DFT results

* GaRuO4 (space group P2_1/c): harmonic phonons in HSE06 (as a correction to r2SCAN's, with PBEsol+U's Born charges) rms vibrational amplitude of gallium along a single axis at 298 K with the HSE06 hybrid functional 0.065 angstrom, gallium phonon band centre (HSE06 hybrid functional) 211 cm⁻¹